{"formula": "Au3Bi5Sb", "sg": "P31m", "case": "(10-10) facet, slab thickness = 11.7 Å", "xc": "DFT-PBEsol", "γ_surf [J/m^2]": 0.54}
{"formula": "ordered W0.5Mo0.5Ge2", "sg": "Cmmm", "case": "(010) facet, slab thickness = 12.3 Å", "xc": "r²SCAN+SOC", "γ_surf [J/m^2]": 1.59}
{"formula": "Cu2HgGeS2Se2", "sg": "Fmm2", "case": "(110) surface, 14.0 Å film", "xc": "DFT-PBEsol", "γ_surf [J/m^2]": 0.58}
{"formula": "YB2C", "sg": "Pbam", "case": "(100) facet, slab thickness = 13.4 Å", "xc": "DFT-HSE06", "remark": "doubtful: it includes the strain energy of another functional's geometry", "γ_surf [J/m^2]": 2.55}